bare β-Si3N4 (0001) surface, C atom (in C5HF6O2; bonded to H and 2 C, and to Si of the surface) of reacted hexafluoroacetylacetone (enol) (split into C5HF6O2 (on N and Si) and H (on N)), adsorbed at a surface density of 0.67 × 10¹⁴ per cm² / r2SCAN ΔSCF on r2SCAN+rVV10 geometries (remark: its lab check passed, but had no case like this; the surface is metastable, as it has a lower form; other products may be lower) / core-level C 1s binding energy (from the vacuum level of the adsorbate-free surface, calibrated to one measured line): 290.18 eV
amorphous SiO2 with 4.1 Si-CH3 per nm², C atom (in C12H28HfO4; bonded to 3 H and C; one of 8 alike) of reacted Hf(OiPr)4 (split into C9H21HfO3 (on O) and C3H7O (on Si)), coverage 0.34 per nm² / HSE06 ΔSCF on r2SCAN+rVV10 geometries (remark: its lab check passed, but had no case like this; one small patch, and a learned potential made the glass; other products may be lower) / core-level C 1s binding energy (from the vacuum level of the adsorbate-free surface, calibrated to one measured line): 289.94 eV
hydroxylated α-Al2O3 (0001) facet with bridge-bonded OH at a surface concentration of 15.3/nm², C atom (bonded to 2 H and 2 C; one of 2 alike) of intact adsorbed Mg(EtCp)2, adsorbed at a surface density of 0.73 × 10¹⁴ per cm² / HSE06 ΔSCF on r2SCAN+rVV10 geometries (remark: its lab check passed, but had no case like this; partly dissociated, with a bond stretched by over 18%) / core-level C 1s binding energy (from the vacuum level of the adsorbate-free surface, calibrated to one measured line): 288.16 eV
monoclinic HfO2(-111) fluorinated to 18.3 F atoms/nm², C atom (bonded to 3 H and S) of intact adsorbed MeSH, adsorbed at a surface density of 0.76 × 10¹⁴ per cm² / PBEsol ΔSCF on r2SCAN+rVV10 geometries (remark: its lab check passed, but had no case like this; the surface is metastable, as it has a lower form; a bond of the surface opens) / core-level C 1s binding energy (from the vacuum level of the adsorbate-free surface, calibrated to one measured line): 291.47 eV
bare silicon (111) in the adatom and rest-atom (2×2) reconstruction, C atom (bonded to 3 H and N; one of 2 alike) of intact adsorbed SiMe3(NMe2), adsorbed at a surface density of 0.65 × 10¹⁴ per cm² / PBEsol ΔSCF on r2SCAN+rVV10 geometries (remark: its lab check passed, but had no case like this; the real surface's full reconstruction is left out) / core-level C 1s binding energy (from the vacuum level of the adsorbate-free surface, calibrated to one measured line): 291.48 eV